DFT results

[DFT (LDA)] C49 HfSi₂ (Cmcm): near-Fermi-level density of states (DOS, window half-width ≈ 0.2 eV) = 0.214 states/eV per atom, energy per atom referenced to the Fddd structure = -58.06 meV/atom
[DFT (LDA)] F₃FeLi (Cmc2₁), +1.2% biaxial strain in the (001) plane: cell parameter a = 2.750 angstrom, lattice parameter b = 14.99 angstrom, unit-cell parameter c = 4.795 angstrom, density ρ = 4.024 g/cc, average nearest-neighbor distance = 1.919 angstrom, min. F–1NN distance = 1.859 angstrom
[DFT-PBE] K₆NbO₁₆Ta (C2), -3% biaxial strain in the (001) plane, other dimensions held (remark: doubtful): orientationally averaged effective hole mass (harmonic average) = 3.863 mₑ
[hybrid DFT (HSE06)] BaHf₂O₆Sr (P4/mmm): calculated electronic band gap = 5.3 eV